Computed values

Within rev-vdW-DF2//r²SCAN+rVV10, the reaction 1/2 Cl2(g) → Cl(surface) on initially unpassivated palladium (111) surface with chlorine adsorbed to an areal density of 1.3 atoms/nm² (surface area of 0.79 nm² per cell) (remark: r2SCAN+rVV10 missed its lab check; its electronic state is in doubt; r2SCAN+rVV10's magnetism here may be an artefact) is found to have a ΔEr averaged over coverage from 0 to this value of -1.85 eV. Within HSE06//r²SCAN+rVV10, the reaction OH(surface) + 1/2 Br2(g) → Br(surface) + 1/2 O2(g) + 1/2 H2(g) on hydroxylated rutile SnO2(110), with 4.7 terminal OH and 4.7 bridging OH per nm², after replacing 9.3 OH per nm² by Br (1.29 nm² cell) (remark: not checked against measurements; its electronic state is in doubt; sensitive to the slab's thickness) is found to have a ΔEr averaged over coverage from 0 to this value of 2.25 eV. Within RPBE//r²SCAN+rVV10, the reaction HI(g) → I(surface) + 1/2 H2(g) on initially clean Ge(100)-p(2×2) with buckled dimers after adsorption of 6.3 I atoms per nm² (surface area of 1.28 nm² per cell) (remark: r2SCAN+rVV10 missed its lab check on metals) is found to have a ΔEr averaged over coverage from 0 to this value of -0.92 eV. Within rev-vdW-DF2//r²SCAN+rVV10, the reaction HF(g) → HF(surface, split or whole) on GaN(10-10) terminated by one NH2 per top Ga and one H per top N, loaded with 4.1 HF/nm² (surface area of 0.99 nm² per cell) (remark: not checked against measurements) is found to have a ΔEr averaged over coverage from 0 to this value of -1.26 eV and an average reaction energy from 2.0 per nm² to this coverage of -1.17 eV.